compound & space group & system & method & energy relative to the unstrained cell [meV/atom] & uniaxial stress, positive in tension [GPa] \\
\hline
In2Ga2BAs5 & I-4m2 & +1.5% uniaxial strain along [110] & GAM & 1.027 & 0.995 \\